formula, space group, system, method, quasiparticle weight Z at the Fermi level by G0W0 from r2SCAN, narrowing of the bands at the Fermi level by G0W0 from r2SCAN [%], occupied bandwidth by G0W0 from r2SCAN [eV]
TiCu3, Pmmn, start: r²SCAN, G0W0@r2SCAN, 0.63, 0.00, 9.25
Sb3Te6Tl2, "R-3m, #166", start: r²SCAN, G0W0@r2SCAN, 0.726, -1, 6.05
MoRuBe, Ima2, start: r²SCAN, G0W0@r2SCAN, 0.71, 2, 8.67
KN4Sr, "I4_1/amd, #141", start: r²SCAN, G0W0@r2SCAN, 0.517, 13, 1.74
LiSc3O4, Pm-3m, start: r²SCAN, G0W0@r2SCAN, 0.64, 2, 1.71
dihafnium selenide, "P6_3/mmc, #194", start: r²SCAN, G0W0@r2SCAN, 0.70, -3, 8.40
NbSe4W, "P-6m2, #187", start: r²SCAN, G0W0@r2SCAN, 0.66, -1, 6.57
L12 ScIr3, Pm-3m, start: r²SCAN, G0W0@r2SCAN, 0.73, 3, 9.28